zinc-blende GaAs (F-43m), Ga on As's site next to a vacancy of As, charge 0, spin 1/2, about C1 symmetry, nucleus: As with 4 Ga at 2.45 to 2.50 Å, 4.12 Å from the atom with the most spin
functional: PBEsol on HSE06 geometries
remark: the isotropic part lacks core polarization; in a test radical the isotropic part was over 25% off the all-electron value
A_iso(⁷⁵As): 51.0 MHz
b(⁷⁵As) (anisotropic hf term, A∥ = a + 2b): 21.4 MHz